r²SCAN predicts that BaBF$_5$ (Pmn2$_1$, orthorhombic) (under biaxial strain of +0.5% in the (001) plane) has an energy difference ΔE with respect to the unstrained lattice of -0.044 meV atom⁻¹ and an average of the two in-plane principal stresses (tension taken as positive) of 0.472 GPa. PET-OMAD-S (machine-learned potential) gives Zr$_6$FeGaSn (P$\bar{6}$, hexagonal) (under biaxial strain of -3% in the (0001) plane, other dimensions fixed) an energy difference ΔE with respect to the unstrained lattice of 26.88 meV atom⁻¹ and an average of the two in-plane principal stresses (tension taken as positive) of -7.688 GPa. PBEsol gives tetragonal SrCuO$_2$ a DOS near E$_F$ (about ±0.2 eV) of 0.181 states/eV per atom, a Fermi-surface average of v$_F$ of 6.645 10⁵ m/s, a Voigt–Reuss–Hill shear modulus of 71.16 GPa, a Young's modulus E in the Hill approximation of 178.9 GPa, an elastic stiffness constant C$_{11}$ of 271.0 GPa and an elastic stiffness constant C$_{12}$ of 125.2 GPa. r²SCAN predicts that TiFeCo$_4$ (F$\bar{4}$3m, cubic) (remark: doubtful) has a ΔE$_f$ of -0.16 eV per atom. r²SCAN predicts that AgNi$_3$Cu$_2$ (P$\bar{3}$m1, trigonal) (lattice fixed to that of CoNi$_3$Cu$_2$) has a DOS near E$_F$ (about ±0.4 eV) of 0.833 states/eV per atom, a DOS spin polarization near E$_F$ of -52.26 %, a Voigt–Reuss–Hill shear modulus of 87.56 GPa, a Young's modulus E in the Hill approximation of 236.7 GPa, an elastic stiffness constant C$_{11}$ of 438.6 GPa and an elastic stiffness constant C$_{12}$ of 203.6 GPa. r²SCAN predicts that Ti2Ru7 (Fmmm) has an average volume per atom of 14.5 Å^3/atom. r²SCAN predicts that MgMnRhPt (F$\bar{4}$3m, cubic) has a Debye temperature Θ$_D$ from the average sound velocity of 359.5 K. AM05 predicts that In2PbFeCl6 (R-3) has a DOS near E$_F$ (about ±0.2 eV) of 0.758 states/eV per atom, a DOS spin polarization near E$_F$ of -100 % and a maximum local spin moment of 3.460 μB. r2SCAN+rVV10 gives Mo$_2$TiPtSe$_8$ (P2/m, monoclinic) (at p = 2 GPa) a DOS near E$_F$ (about ±0.4 eV) of 0.605 states/eV per atom. mBEEF predicts that Hf3Zr3CoSb2 (P-62m) (remark: doubtful: it includes the strain energy of another functional's geometry) has a ΔE$_f$ of -0.63 eV per atom. r²SCAN gives Pd$_2$Au$_8$InSn (P$\bar{1}$, triclinic) (under biaxial strain of -0.75% in the (001) plane) a unit-cell edge length a of 5.211 Å, a lattice constant b of 6.267 Å, a c lattice constant of 7.123 Å, a density of 15.82 g/cm^3, a mean nearest-neighbour (NN) spacing of 2.809 Å and a shortest Sn nearest-neighbour distance of 2.800 Å. HSE06 predicts that TaCo2Cu (Fm-3m) has a frequency of the lowest Γ-point optical mode (negative values denote imaginary frequencies) of 186.2 cm-1.